(0001) rhombohedral Cs$_{4}$F$_{24}$Rb$_{10}$Si$_{4}$Te$_{3}$ surface [R$\bar{3}$m] by HSE06, as a correction to r2SCAN (remark: about 0.4 eV more on a face of like energy) => HSE06 E$_{vac}$ − E$_{VBM}$ at the most stable surface 3.10 eV, electron affinity (EA) from the HSE06 hybrid functional 0.15 eV